First-principles data

According to r2SCAN meta-GGA, Ga₇Ni₃ (Im3̄m, No. 229) has an energy of the cheapest swap of two unlike atoms of 1.71 eV.
At the r2SCAN meta-GGA level, MAX-phase AlCHf₂ shows a volume of 16.6 Å³ per atom.
According to r²SCAN+rVV10, AlInTe₂ (I4/mcm, No. 140) has an energy of formation of -0.45 eV per atom.
According to r2SCAN meta-GGA, a dilute O solute in HfTiN2 (P4/mmm) has a heat of solution of O on N's site of -4.59 eV, a heat of solution of O on N's site at saturation of 0.66 eV and a change of volume by one atom of O on N's site of 1.3 Å³.